We ran hybrid DFT (HSE06) on Lu substituting for La in FeLa₂LiO₆ in R-3 (site fraction 1/8) (remark: not the ground state) and found that its substitution energy is 0.7 eV.